Computed values

We ran DFT-r2SCAN on Mg8Sn (I4/mmm) and found that its density is 2.56 g/cm3, its energy above the convex hull of competing phases is 44 meV per atom, its cohesive energy is 1.93 eV/atom and its Fermi-level density of states is 0.38 per eV per atom.
We ran DFT-PBEsol on BeGa$_2$S$_4$ (No. 82) and found that its density is 3.51 g/cm3 and its energy above the convex hull of competing phases is -13 meV per atom.
We ran r²SCAN+rVV10 on Bi-I (spin polarization neglected) and found that its density is 9.77 g/cm3, its cohesive energy is 2.55 eV/atom and its Fermi-level density of states is 0.075 per eV per atom. Experiment gives Bi (native bismuth, R-3m) a density of 9.8 g/cm³. Experiment gives Bi (trigonal, R-3m) a cohesive energy of 2.17 eV per atom.
We ran DFT-r2SCAN on ZrTaCN (No. 123) and found that its density is 10.68 g/cm3, its energy above the convex hull of competing phases is 88 meV per atom, its cohesive energy is 7.72 eV/atom and its Fermi-level density of states is 0.32 per eV per atom.
We ran DFT-r2SCAN on rock-salt GaN (No. 225) (spin polarization neglected) and found that its density is 7.42 g/cm3 and its cohesive energy is 3.99 eV/atom. In the lab, GaN (P63mc) shows a density of 6.095 g/cm³ and a cohesive energy of 4.48 eV per atom (printed per chemical bond, four bonds per atom pair).
We ran DFT-r2SCAN on Sr$_{12}$LaLu$_{23}$O$_{48}$ (No. 8) and found that its density is 8.32 g/cm3, its energy above the convex hull of competing phases is 39 meV per atom and its cohesive energy is 6.70 eV/atom.
We ran DFT-r2SCAN on Li2CdO2 (P-3m1) and found that its density is 5.21 g/cm3 and its cohesive energy is 3.67 eV/atom.
We ran r²SCAN+rVV10 on Rb$_4$AuS (No. 129) and found that its density is 2.76 g/cm3, its energy above the convex hull of competing phases is 157 meV per atom, its cohesive energy is 2.25 eV/atom and its Fermi-level density of states is 0.49 per eV per atom.
When SrMoO$_3$ (No. 12) is calculated with r²SCAN+U, the density is 5.99 g/cm3 and the energy above the convex hull of competing phases is 9 meV per atom. As measured, SrMoO3 (perovskite, Pm-3m) has a density of 6.12 g/cm³ (from unit-cell volume).
When NeRh$_{34}$S$_{30}$ (No. 221) (spin polarization neglected) is calculated with DFT-r2SCAN, the density is 7.48 g/cm3, the cohesive energy is 4.72 eV/atom and the Fermi-level density of states is 0.394 per eV per atom.
When TiTaO$_4$ (No. 109) is calculated with DFT-r2SCAN, the density is 7.16 g/cm3, the energy above the convex hull of competing phases is -10 meV per atom and the cohesive energy is 7.15 eV/atom.
We ran DFT-r2SCAN on wurtzite-derived Mg$_2$SbN$_3$ and found that its density is 4.35 g/cm3, its energy above the convex hull of competing phases is -14 meV per atom and its cohesive energy is 3.92 eV/atom.
When Mg$_2$ZnSeS$_2$ (No. 36) is calculated with DFT-r2SCAN, the density is 3.13 g/cm3, the energy above the convex hull of competing phases is 36 meV per atom and the cohesive energy is 3.59 eV/atom.
When Pt$_5$Be$_4$Cd (No. 123) is calculated with DFT (LDA), the density is 15.55 g/cm3, the energy above the convex hull of competing phases is -10 meV per atom and the Fermi-level density of states is 0.16 per eV per atom.
When La$_{12}$Y$_{11}$InO$_{24}$(O$_2$)$_{12}$ (No. 8) is calculated with DFT-r2SCAN, the density is 5.77 g/cm3, the energy above the convex hull of competing phases is 41 meV per atom and the cohesive energy is 6.29 eV/atom.
When Zr$_4$Cu$_2$In$_5$ (No. 12) is calculated with DFT-r2SCAN, the density is 7.76 g/cm3, the energy above the convex hull of competing phases is 99 meV per atom, the cohesive energy is 4.14 eV/atom and the Fermi-level density of states is 0.51 per eV per atom.
We ran DFT-r2SCAN on SrCoB (No. 129) and found that its density is 4.49 g/cm3, its energy above the convex hull of competing phases is 11 meV per atom, its cohesive energy is 4.46 eV/atom and its Fermi-level density of states is 0.22 per eV per atom.
We ran DFT-r2SCAN on Hf$_4$CuGe$_4$ (No. 12) and found that its density is 11.34 g/cm3, its energy above the convex hull of competing phases is 19 meV per atom, its cohesive energy is 5.61 eV/atom and its Fermi-level density of states is 0.36 per eV per atom.
When Fe6Ga5 (C2/m) is calculated with DFT-r2SCAN, the density is 7.84 g/cm3, the energy above the convex hull of competing phases is 11 meV per atom, the cohesive energy is 3.94 eV/atom and the Fermi-level density of states is 0.41 per eV per atom.
When Cs$_4$AuCl (No. 10) is calculated with r²SCAN+rVV10, the density is 3.29 g/cm3, the energy above the convex hull of competing phases is 60 meV per atom, the cohesive energy is 2.21 eV/atom and the Fermi-level density of states is 0.60 per eV per atom.
When LuInO$_3$ (No. 73) is calculated with DFT-r2SCAN, the density is 8.28 g/cm3, the energy above the convex hull of competing phases is 29 meV per atom and the cohesive energy is 5.88 eV/atom. In experiments on LuInO3 (P63cm), the density is 8.3 g/cm³.
We ran DFT-r2SCAN on UCu$_5$In (No. 62) and found that its density is 10.30 g/cm3, its energy above the convex hull of competing phases is -28 meV per atom, its cohesive energy is 3.99 eV/atom and its Fermi-level density of states is 0.66 per eV per atom.
We ran DFT (LDA) on hexagonal NbSi$_2$ and found that its density is 5.83 g/cm3, its energy above the convex hull of competing phases is -221 meV per atom and its Fermi-level density of states is 0.38 per eV per atom. Experimentally, it has a density of 5.69 g/cm³ (hexagonal, from X-rays).
When CdS (No. 186) is calculated with r²SCAN+rVV10, the density is 4.79 g/cm3, the energy above the convex hull of competing phases is -393 meV per atom and the cohesive energy is 2.99 eV/atom. Experiment gives CdS (greenockite, P63mc) a density of 4.9 g/cm³ (298 K, specific gravity). Experiment gives CdS (phase not stated) a cohesive energy of 128 kcal/mol (atomization energy per formula unit).